Co$_{2}$AgAl [P3m1], uniaxially strained by -1% along [1$\bar{1}$00]; PBEsol; average DOS within approximately ±0.2 eV of the Fermi level: 0.795 states/eV per atom; Fermi velocity averaged over the Fermi surface: 2.911 10⁵ m/s; DOS spin polarization near E$_{F}$: -47.57 %; maximum local spin moment: 1.827 Bohr magnetons; ΔE vs. the undeformed cell: 0.470 meV/atom; σ$_{uniaxial}$ (tensile > 0): -1.334 GPa
Y$_{2}$SiS [I4$_{1}$/amd]; HSE06; average DOS within approximately ±0.2 eV of the Fermi level: 0.119 states/eV per atom
TiNbVBi [I4/mmm], +1% biaxial strain in the (100) plane; HISS; average DOS within approximately ±0.2 eV of the Fermi level: 0.344 states/eV per atom; ΔE vs. the undeformed cell: 3.126 meV/atom; average in-plane stress (tensile positive): 2.690 GPa
NiAu$_{3}$ [P4/mmm], (001) in-plane biaxial strain of -3%; HSE06; average DOS within approximately ±0.2 eV of the Fermi level: 0.362 states/eV per atom; Fermi velocity averaged over the Fermi surface: 7.210 10⁵ m/s; ΔE vs. the undeformed cell: 5.141 meV/atom; average in-plane stress (tensile positive): -1.997 GPa